DFT results

crystal, symmetry, functional, crystallographic density Dx [g/cm3], energy relative to competing phases [meV/atom], E_coh per atom [eV per atom]
Ac3CuGeO7, "P63, no. 173", r2SCAN, 8.38, 36, 6.05